rhombohedral rhodium dioxide (R-3m, no. 166), using the CoO2 cell parameters | LDA | net magnetic moment: 0.12 μB per atom
tetragonal HfPdCo (I4mm, no. 107) | PET-OMat-S (machine-learned potential) | elastic constant C44: 50.34 GPa | Poisson's ratio (Hill average): 0.371 | longitudinal speed of sound in a polycrystal: 4.029 km/s | transverse speed of sound in a polycrystal: 1.823 km/s | elastic Debye temperature: 244.2 K